DFT results

With PBE0-D3(BJ)//ωB97X-D3(BJ), we obtain for the gas-phase ion-pair formation e⁻ + AlH(OiPr) → Al(OiPr)⁺ + H⁻ + e⁻ (remark: not checked against measurements) a thermodynamic energy threshold E<sub>thr</sub> at 0 K of 9.37 eV.